DFT results

Calculations on Si$_{\mathrm{Hf}}$–Sr$_{\mathrm{Hf}}$ in baddeleyite-type hafnium(IV) oxide (charge -1, spin 1/2, about C1 symmetry, nucleus: Hf with 7 O at 1.99 to 2.27 Å, 2.16 Å from the atom with the most spin) with r²SCAN on HSE06 geometries (remark: this charge is never the stable one; the isotropic part lacks core polarization) yield a ¹⁷⁷Hf Fermi contact hyperfine interaction of -17.4 MHz and a ¹⁷⁷Hf anisotropic hyperfine parameter b (A∥ = a + 2b) of -0.72 MHz.